Task: estimate the r2SCAN+U result for CuNi2F6 in C2/m, #12.
Answer: V/N 11 Å^3/atom

Task: estimate the DFT (r2SCAN) result for Sc6SiS4 in Cmcm.
Answer: V/N 19 Å^3/atom

Q: What does DFT (r2SCAN) give for Cs2HgPu3O12 in C2/m?
A: The V/N is 18 Å^3/atom.

Q: What does DFT (r2SCAN) give for NaP4N7 in C2/c, #15?
A: The V/N is 11 Å^3/atom.

Q: What does DFT (r2SCAN) give for Y3Cu8Zn3 in Immm, #71?
A: The V/N is 16 Å^3/atom.

Q: What does r2SCAN+rVV10 give for Tl2SrCl4 in P4122, #91?
A: The V/N is 32 Å^3/atom.

Q: What does r2SCAN+rVV10 give for KNa2In3Cl6 in C2/m, #12?
A: The V/N is 28 Å^3/atom.

Task: estimate the DFT (r2SCAN) result for PbBe2(PO4)2 in P21/c, #14.
Answer: V/N 12 Å^3/atom

Q: What does r2SCAN+rVV10 give for C16H20N6O8Zn in P-1, #2?
A: The V/N is 8 Å^3/atom.

Q: What does r2SCAN+rVV10 give for CsGeIBr2 in P4/mmm, #123?
A: The V/N is 36 Å^3/atom.

Task: estimate the DFT (r2SCAN) result for Ru6Ga5Ge in Cmmm.
Answer: V/N 13 Å^3/atom

Q: What does DFT (r2SCAN) give for SrSc2Mg9 in R-3m, #166?
A: The V/N is 25 Å^3/atom.